C [Fd-3m], v(C)–v(C), charge 0, spin 1, about C2 symmetry, nucleus: C with 4 C at 1.54 to 1.55 Å, 4.44 Å from the atom with the most spin, mean of 2 alike by r2SCAN on HSE06 geometries (remark: the ground state is unsure; may be spin-contaminated) → N↑ − N↓ in the atom's Voronoi cell 0.031 electrons
α-cristobalite SiO2(101) with 4.9 Q³ silanols/nm², O atom (in C3H9O3Si; bonded to 2 O) of the adsorbed product of the step O-SiMe3* + O3 → O-SiMe2(CH2-OOOH)* (earlier: SiMe3(NMe2) binds at O-H and loses NMe2 as HNMe2), θ = 0.61 nm⁻² by r2SCAN ΔSCF on r2SCAN+rVV10 geometries (remark: its lab check passed, but had no case like this; the product may have lower forms; less sure, as electrons probably drifted into a level that the hole pulls down) → oxygen 1s ionisation energy referred to the adsorbate-free surface's vacuum level after calibration against a single measured line 540.50 eV, ΔBE(O 1s) vs. the substrate peak 2.53 eV, final-state (screening) contribution to the O 1s binding energy shift from the substrate line -0.53 eV
amorphous HfO2 with 6.7 OH per nm², reaction Hf(NMe2)4 → HfC8H24N4(H)* (in which the surface's O-H bond parts, with what it took from the surface in brackets; Hf(NMe2)4 = tetrakis(dimethylamido)hafnium) at a full inhibitor layer of aniline (bound by aniline + OH* → C6H6N* + H2O; 4.2 per nm²), 1.19 nm² cell, gas at 10 Pa by transition-state theory on ωB97M-V//r2SCAN+rVV10 (remark: not checked against measurements; a product has no bond to the surface, and might desorb; one patch of a glass that a learned potential made; the product can fall back, so it assumes a further step that takes 1 s; with estimated vibrations) → log10(r_net / s⁻¹) per site at 150 °C, competing reactions neglected -16.3, log10(r_net / s⁻¹) per site at 250 °C, competing reactions neglected -17.2, log10(r_net / s⁻¹) per site at 350 °C, competing reactions neglected -17.8
non-crystalline InGaZnO4, O atom (bonded to 1 In, 1 Ga and 1 Zn; 3.39 Å from the defect) at interstitial H (charge -1; as a hydroxyl; nearest metals In at 2.6 Å, Zn at 2.6 Å, Ga at 2.7 Å, In at 2.7 Å and In at 2.7 Å) by DFT-r2SCAN (remark: such values missed their lab check; a learned potential made the glass; metals trap two of the electrons, and in HSE06 such forms are almost never as stable as charge +1) → electric quadrupole coupling constant C_Q of the O-17 nucleus 5.01 MHz, EFG asymmetry parameter η 0.70
splitting of CHCHCH* into C2H2* and CH* on the CoSi2(111) surface with silicon as the outermost layer by harmonic transition-state theory on r2SCAN+rVV10//rev-vdW-DF2 (remark: the same calculation in rev-vdW-DF2 missed its lab check on barriers) → log₁₀ of the forward rate constant kf (s⁻¹) at 200 °C -1.2, log₁₀ of the forward rate constant kf (s⁻¹) at 300 °C 1.2, log₁₀ of the forward rate constant kf (s⁻¹) at 400 °C 3.0, log10 kb (s⁻¹ per site, unit coverages) at 300 °C 6.3
a proton bound to N at the 180° domain wall on (10-10) in wurtzite AlN, the zigzag inversion boundary IDB*, charge +1, one defect per 93 Å² of wall by r2SCAN on r2SCAN+rVV10 geometries (remark: not checked against measurements; the defect partly reverses its neighbours; uncorrected for its images' field, which can attract the wall) → trapping energy of the defect at the domain wall, positive if attractive 0.525 eV, magnitude of the energy change of the defect from one domain to the other 0.000 eV
reaction AlH(CH3)2F* + TiF3* → Ti(CH3)F3* + AlH(CH3)F* on the Al-terminated Al3Ti(110) surface by harmonic transition-state theory on rev-vdW-DF2 (remark: this method missed its lab check on barriers) → log10 of the forward rate constant in s⁻¹ at 200 °C, per site at unit coverages 8.4, log10 of the forward rate constant in s⁻¹ at 300 °C, per site at unit coverages 8.9, log10 of the forward rate constant in s⁻¹ at 400 °C, per site at unit coverages 9.2, log10 kb (s⁻¹ per site, unit coverages) at 300 °C 4.5
LuPtP [P-6m2], r2SCAN-optimized geometry by LAK + Boltzmann transport with a constant mean free path (remark: not checked against measurements; the lattice has imaginary phonons at 295 K in one or more functionals) → three-axis average of the transverse orbital MR at a field-mean free path product of 100 T nm 0.21 %, three-axis average of the transverse orbital MR at a field-mean free path product of 1000 T nm 12 %, longitudinal orbital MR (three-axis average, field × mean free path = 100 T nm) 0.033 %, longitudinal orbital MR (three-axis average, field × mean free path = 1000 T nm) 2.0 %